Computed values

* ZnO(10-10) (wurtzite), fluorinated, 11.9 F per square nanometre, surface Zn atom (bonded to O and 2 F, and to Cl of the adsorbate; 0.1 Å below the adsorbate-free surface's top heavy atom) beside reacted TaCl5 (split into Cl4Ta (on F, O and Zn) and Cl (on Zn)), adsorbed at an areal density of 0.75/nm²: r2SCAN ΔSCF on r2SCAN+rVV10 geometries (remark: its lab check passed, but had no case like this; the surface is metastable, as it has a lower form; other products may be lower) core-level Zn 2p3/2 binding-energy shift (relative to the substrate's own line) 1.18 eV, initial-state part of the Zn 2p3/2 shift (relative to the substrate's own line) 0.59 eV, final-state (screening) part of the Zn 2p3/2 shift (relative to the substrate's own line) 0.59 eV